DFT results

compound; system; functional; remark; binding energy Eb of the hafnium 4f7/2 level with respect to the vacuum level of the surface without adsorbates (calibrated to one measured line) [eV]
monoclinic HfO₂ with a fluorinated (001) face carrying bridging fluorine at an areal density of 7.6 nm⁻²; "surface Hf atom (bonded to 4 O and 2 F, and to N of the adsorbate; 1.1 Å below the adsorbate-free surface's top heavy atom) beside intact adsorbed NF3, surface coverage 0.95 nm⁻²"; PBEsol ΔSCF on r2SCAN+rVV10 geometries; "its lab check passed, but had no case like this; one of several forms of this termination; the surface is metastable, as it has a lower form; its calibration, in a metal, may not carry over; at best metastable, as a reacted form is lower; less sure for a transition metal in a compound"; 22.29